monoclinic (P21/c) Hf0.25Zr0.75O2, stress-free, one quasi-random Zr24Hf8O64 cell
functional: r2SCAN meta-GGA
direction-averaged clamped-strain static permittivity: 19.5
minimum principal value of the static relative permittivity tensor at fixed strain: 16.1
ε2^S (static, ε1^S ≤ ε2^S ≤ ε3^S, principal values): 20.2
maximum principal value of the clamped static dielectric tensor (constant strain): 22.1

low-density non-crystalline InGaZnO₄ (mass density 5.24 g/cm³), In atom (bonded to 5 O; 3.60 Å from the defect) at an O vacancy (charge 0; the missing O was bonded to 1 In, 1 Ga and 1 Zn; nearest metals Ga at 1.5 Å, Zn at 1.7 Å, In at 2.3 Å, Zn at 3.0 Å and Zn at 3.2 Å)
functional: HSE06 on r2SCAN geometries
remark: such values missed their lab check, which had only other elements; a learned potential made the glass; the structure isn't a minimum in HSE06
C_Q(¹¹⁵In): -178 MHz

Pt (Fm-3m), Pt-site Ca at the (111) ISF
functional: r2SCAN meta-GGA
remark: not checked against measurements
E_seg at the site nearest the fault plane, negative for binding: -0.222 eV

gas-phase abstraction Ru(cymene)(tmm) + H → Ru(cyclo[C(CH(CH3)2)CHCHC(CH2)CHCH])(tmm) + H2, cymene: p-cymene, tmm: trimethylenemethane
functional: PBE0-D3(BJ)//ωB97X-D3(BJ)
remark: the same calculation in ωB97M-V missed its lab check on activation energies
enthalpy of the doublet transition state relative to the separated reactants at 298 K: 10.2 kJ mol⁻¹

(111) face of silicon with one hydrogen atom chemisorbed on every outermost atom, reaction Si-H* + GaMe3 → Si-GaMe2* + CH4 (ligand exchange on a hydrogen-ended surface), slab area 1.15 nm² per cell
functional: HSE06-D3(BJ)//r2SCAN+rVV10
remark: not checked against measurements
energy change on reactant adsorption (adsorbed minus separated): -0.51 eV
energy of the separated products relative to the separated reactants: -1.07 eV
ΔE_rxn from separated reactants to products still adsorbed on the surface: -1.21 eV
volatile by-product desorption energy: 0.14 eV

Al (Fm-3m), (111) cleavage through a layer of substitutional Y on Al sites, Y coverage 3.63 atoms nm⁻² or 1 per 4 primitive 1×1 cells of the plane, no net cell charge, cut through a 2.30 Å interlayer gap, Y embedded in the bulk before separation
functional: r2SCAN meta-GGA
partial charge on yttrium from Bader analysis: 1.09 e
minimum Y-Al distance: 2.82 Å
elongation along the sheet normal: 0.30 Å

Mo(110) surface with a 1/2 ML (2×1) oxygen overlayer in threefold sites, C atom (in C3H3N2; bonded to 2 N, and to 2 Mo of the surface) of reacted imidazole (split into C3H3N2 (on Mo) and H (on Mo)), θ = 0.89 nm⁻²
functional: PBEsol ΔSCF on r2SCAN+rVV10 geometries
remark: not checked against measurements; other products may be lower
core-level C 1s binding-energy shift (relative to C bonded to H and 2 N in gaseous imidazole, after adding the adsorbate-free surface's work function): -1.48 eV

wurtzite GaN (P63mc), W on Ga's site, charge +3, atom: Ga with 4 N at 1.91 to 2.08 Å, 3.3 Å from the defect
functional: PBEsol ΔSCF on r2SCAN geometries
remark: such values missed their lab check, which had only other elements
binding-energy shift of the Ga 2p photoemission peak from its position in the defect-free material: 1.35 eV

Cs_i in a-SiN:H ([H] = 20 at.%), charge +1, Fermi level at the gap centre, ⟨lowest-energy site⟩ averaged over the simulation cells
functional: PBEsol on r2SCAN geometries
remark: not checked against measurements; the glass is a bond-switching model; the glass settled further in some cells; the guest binds to a flaw of the glass in some cells
solution energy with bulk cesium as the reference state: -0.80 eV
solution energy relative to an isolated Cs atom: -1.57 eV

the gas-phase ion-pair formation e⁻ + Ta(allyl)Cl4 → TaCl4⁻ + allyl⁺ + e⁻
functional: ωB97M-V//ωB97X-D3(BJ)
remark: not checked against measurements; far from the other functionals; a ground state's spin is unsure
thermodynamic threshold (T = 0 K): 7.93 eV

B substituted for one Ta atom 0.9 Å beneath the N-terminated (10-11) surface of ε-TaN, structural relaxation displaces boron from the site
functional: r2SCAN+rVV10 on rescaled rev-vdW-DF2 geometries
remark: the same calculation in rev-vdW-DF2 missed its lab check on pure metals
substitution energy of B for Ta (B referenced to gas-phase BH₃ minus 3/2 H₂, Ta to solid Ta): 1.21 eV
seg. energy (ref. like site at depth 3.3 Å, negative favors this site): -1.76 eV

Si₂N₂O (Cmc2₁), pair made of a Si vacancy defect and F incorporated on the O sublattice (VSi–FO), charge -2, spin 1/2, about C1 symmetry, nucleus: F with 1 Si at 1.58 Å, part of the defect, 3.0 Å from the atom with the most spin
functional: PBEsol on HSE06 geometries
Voronoi spin population of the atom: 0.001 electrons

polar orthorhombic (Pca21) Hf0.5Zr0.5O2 with Ti on 12.5% of the cation sites, (001) film at 0% biaxial strain, one quasi-random Hf14Zr14Ti4O64 cell, single domain, axis 1 the long one and 3 along the polarization as counted from fluorite
functional: DFT-LDA
remark: not checked against measurements
elastic tensor component C44: 86 GPa
elastic tensor component C55: 89 GPa
elastic tensor component C66: 132 GPa

amorphous HfO₂ surface with an OH density of 6.7 nm⁻², reaction [C5H7O2]* + HfI4 → I* + [C5H7O2]HfI3* at a full inhibitor layer of acetylacetone (enol) (bound by Hacac + OH* → C5H7O2* + H2O; 3.3 per nm²), less one molecule per cell,, simulation cell cross-section 1.19 nm²
functional: ωB97M-V//r2SCAN+rVV10
remark: not checked against measurements; from a constrained structure, not a true saddle; one patch of a glass that a learned potential made; the constraint may raise the top
ETS − E(separated reactants): 0.48 eV
activation barrier relative to the adsorbed state: 2.36 eV

gas-phase dissociative ionization e⁻ + ZrCpBr3 → ZrBr3⁺ + Cp + 2 e⁻
functional: r2SCAN-D4//ωB97X-D3(BJ)
remark: not checked against measurements
thermodynamic threshold (T = 0 K): 11.64 eV

Sn–O bond cleavage in Sn(CH₃)(OH)₂-OSn(OH)₂CH₃ (tin-oxo photoresist cluster model) by HBr in aqueous solution, 3 additional explicit water molecules, 1 M preassociated etchant, incoming ligand binds to the metal first
functional: PBE0-D3(BJ)/SMD//B3LYP-D4
remark: this method missed its lab check; includes the metal's uptake of water; the metal may hold too few waters; forms with a further bridge, which can be much lower, were left out
free energy of the pre-reaction complex with respect to the isolated reactants at 25 °C: -38.7 kJ mol⁻¹
ΔG_TS1 relative to the sum of the isolated reactants (Sn–Br bond making, T = 25 °C): -16.1 kJ mol⁻¹
intermediate free energy referenced to the free reactants (bond not yet broken, entering group other than water bonded to the metal, 25 °C): -57.4 kJ mol⁻¹
Gibbs energy ΔG of the post-reactive complex relative to the reactants at infinite separation (25 °C): -40.3 kJ mol⁻¹